Ge2SeS, sheet
functional: LAK
remark: doubtful: it includes the strain energy of another functional's geometry
energy of mixing from GeSe and GeS as such sheets: 9.563 meV/atom